First-principles data

Al$_7$BN$_8$ (#8), Gd on the Al site, ordered compound, not a random alloy, Wyckoff site 4b, 4 × N at d$_{avg}$ = 1.90 Å; r2SCAN (remark: this charge state isn't settled); Bader charge on Gd for defect charge state q = +3 1.91 e
ordered ZnSe$_{0.25}$S$_{0.75}$ (#215), Gd on the Zn site, alloy with an ordered atomic arrangement; r2SCAN; Bader charge on Gd for defect charge state q = +1 1.90 e; Bader charge on Gd for defect charge state q = -1 1.78 e